First-principles data

At the r2SCAN level, Ga2Al3Sb5 (Imm2) shows a D_calc of 4.699 g/cc, an average distance from each atom to its closest neighbor of 2.665 angstrom, a lattice parameter along the a axis of 4.364 angstrom, a unit-cell edge length b of 21.80 angstrom, a c-axis length of 6.159 angstrom and an average of the 4 shortest interatomic distances from the Sb site of 2.670 angstrom.

At the r2SCAN level, Zr2CN (Pmma) shows a D_calc of 6.899 g/cc, an average distance from each atom to its closest neighbor of 2.318 angstrom, a lattice parameter along the a axis of 5.474 angstrom, a unit-cell edge length b of 3.257 angstrom, a c-axis length of 5.628 angstrom and an average of the 6 shortest interatomic distances from the Zr site of 2.324 angstrom.

According to r2SCAN, HfGa2 (P6/mmm) has a D_calc of 10.22 g/cc, an average distance from each atom to its closest neighbor of 2.554 angstrom, a lattice parameter along the a axis of 4.072 angstrom, a c-axis length of 3.597 angstrom and an average of the 3 shortest interatomic distances from the Ga site of 2.351 angstrom.

According to r2SCAN, CaZn5S4Se2 (P3m1) has a D_calc of 4.085 g/cc, an average distance from each atom to its closest neighbor of 2.392 angstrom, a lattice parameter along the a axis of 3.925 angstrom, a c-axis length of 19.90 angstrom and an average of the 4 shortest interatomic distances from the Ca site of 2.707 angstrom.

According to r2SCAN, ScAuIn (F-43m) has a D_calc of 8.611 g/cc, an average distance from each atom to its closest neighbor of 2.816 angstrom, a lattice parameter along the a axis of 6.504 angstrom and an average of the 4 shortest interatomic distances from the Sc site of 2.816 angstrom.

At the r2SCAN level, La2CuGaSb (P4/mmm) shows a D_calc of 6.306 g/cc, an average distance from each atom to its closest neighbor of 2.730 angstrom, a lattice parameter along the a axis of 5.610 angstrom, a c-axis length of 4.459 angstrom and an average of the 2 shortest interatomic distances from the Cu site of 2.229 angstrom.

According to r2SCAN, SnPb5C4Ge2 (P1) has a D_calc of 8.460 g/cc, an average distance from each atom to its closest neighbor of 2.346 angstrom, a lattice parameter along the a axis of 6.883 angstrom, a unit-cell edge length b of 6.891 angstrom, a c-axis length of 6.893 angstrom and a mean nearest-neighbour (NN) distance of lead for a coordination number of 2 of 2.335 angstrom.

According to r2SCAN, Ti3Au (I4/mmm) has a D_calc of 8.481 g/cc, an average distance from each atom to its closest neighbor of 2.770 angstrom, a lattice parameter along the a axis of 3.917 angstrom, a c-axis length of 8.693 angstrom and an average of the 12 shortest interatomic distances from the Au site of 2.874 angstrom.

According to r2SCAN, CaAg5Si (P4/mmm) has a D_calc of 7.380 g/cc, an average distance from each atom to its closest neighbor of 2.741 angstrom, a lattice parameter along the a axis of 4.420 angstrom, a c-axis length of 6.997 angstrom and an Ag-site bond distance averaged over the first neighbor shell of 2.890 angstrom.

According to r2SCAN, Ti3ZnC (P63/mmc) has a D_calc of 5.243 g/cc, an average distance from each atom to its closest neighbor of 2.248 angstrom, a lattice parameter along the a axis of 5.775 angstrom, a c-axis length of 4.846 angstrom and an average of the 6 shortest interatomic distances from the C site of 2.088 angstrom.

According to r2SCAN, Zr2CoAs4 (P-4m2) has a D_calc of 7.151 g/cc, an average distance from each atom to its closest neighbor of 2.544 angstrom, a lattice parameter along the a axis of 3.851 angstrom, a c-axis length of 8.474 angstrom and an average of the 4 shortest interatomic distances from the Co site of 2.237 angstrom.

According to r2SCAN, In2B3P3As2 (R3m) has a D_calc of 4.789 g/cc, an average distance from each atom to its closest neighbor of 2.117 angstrom, a lattice parameter along the a axis of 3.177 angstrom, a c-axis length of 60.08 angstrom and an average of the 4 shortest interatomic distances from the B site of 1.969 angstrom.

According to r2SCAN, NiCd (Pnma) has a D_calc of 9.591 g/cc, an average distance from each atom to its closest neighbor of 2.643 angstrom, a lattice parameter along the a axis of 5.017 angstrom, a unit-cell edge length b of 4.382 angstrom, a c-axis length of 5.390 angstrom and an average of the 12 shortest interatomic distances from the Ni site of 2.750 angstrom.

At the r2SCAN level, Zr8Pt2AgAu (I4/mmm) shows a D_calc of 9.565 g/cc, an average distance from each atom to its closest neighbor of 2.942 angstrom, a lattice parameter along the a axis of 4.720 angstrom, a c-axis length of 22.21 angstrom, a mean nearest-neighbour (NN) distance of silver for a coordination number of 12 of 3.112 angstrom and a mean nearest-neighbour (NN) distance of gold for a coordination number of 12 of 3.112 angstrom.

According to PBEsol, FeSe (P63/mmc) has a D_calc of 7.716 g/cc, an average distance from each atom to its closest neighbor of 2.450 angstrom, a lattice parameter along the a axis of 3.708 angstrom, a c-axis length of 4.873 angstrom and an average of the 6 shortest interatomic distances from the Fe site of 2.454 angstrom. Experimentally, FeSe (P63/mmc) has a = 3.61, c = 5.87 Å (NiAs type, composition may deviate from nominal). Experimentally, FeSe (P4/nmm) has a density of 6.7 g/cm³ (300 K).

According to r2SCAN, Mg2La2Ag2Si3Ge (C2) has a D_calc of 5.614 g/cc, an average distance from each atom to its closest neighbor of 2.670 angstrom, a lattice parameter along the a axis of 6.108 angstrom, a unit-cell edge length b of 11.09 angstrom, a c-axis length of 6.106 angstrom and a conventional-cell β of 90.30 °.

At the r2SCAN level, Mg2NbPd2Au (I4/mmm) shows a D_calc of 9.399 g/cc, an average distance from each atom to its closest neighbor of 2.786 angstrom, a lattice parameter along the a axis of 4.127 angstrom, a c-axis length of 22.88 angstrom, a mean nearest-neighbour (NN) distance of palladium for a coordination number of 12 of 2.834 angstrom and a mean nearest-neighbour (NN) distance of gold for a coordination number of 12 of 2.870 angstrom.

At the HSE06+D3 level, F (Fmmm) shows a D_calc of 1.980 g/cc. Measurements on F2 (solid) find a density of 1.9 g/cm³.

According to r2SCAN, CsNa4Cl5 (Immm) has a D_calc of 2.482 g/cc, an average distance from each atom to its closest neighbor of 2.813 angstrom, a lattice parameter along the a axis of 4.061 angstrom, a unit-cell edge length b of 6.276 angstrom, a c-axis length of 21.11 angstrom and an average of the 6 shortest interatomic distances from the Na site of 2.945 angstrom.

According to r2SCAN, CoAg3Zn4 (P4/mmm) has a D_calc of 9.233 g/cc, an average distance from each atom to its closest neighbor of 2.648 angstrom, a lattice parameter along the a axis of 2.878 angstrom and an average of the 12 shortest interatomic distances from the Co site of 2.596 angstrom.

At the r2SCAN level, MnFeZn2 (Fm-3m) shows a D_calc of 7.512 g/cc, an average distance from each atom to its closest neighbor of 2.588 angstrom, a lattice parameter along the a axis of 5.977 angstrom and an average of the 8 shortest interatomic distances from the Zn site of 2.588 angstrom.

At the r2SCAN level, La3YBi4 (Cmmm) shows a D_calc of 7.818 g/cc, an average distance from each atom to its closest neighbor of 3.263 angstrom, a lattice parameter along the a axis of 9.302 angstrom, a unit-cell edge length b of 13.16 angstrom, a c-axis length of 4.656 angstrom and an average of the 6 shortest interatomic distances from the Bi site of 3.291 angstrom.

At the r2SCAN level, Sc4ZrC4 (I4/m) shows a D_calc of 4.063 g/cc, an average distance from each atom to its closest neighbor of 2.247 angstrom, a lattice parameter along the a axis of 7.490 angstrom, a c-axis length of 4.649 angstrom and an average of the 6 shortest interatomic distances from the C site of 2.335 angstrom.

At the r2SCAN level, BaRh2Ga (R-3m) shows a D_calc of 7.204 g/cc, an average distance from each atom to its closest neighbor of 2.675 angstrom, a lattice parameter along the a axis of 4.439 angstrom, a c-axis length of 16.73 angstrom and an average of the 6 shortest interatomic distances from the Ga site of 2.570 angstrom.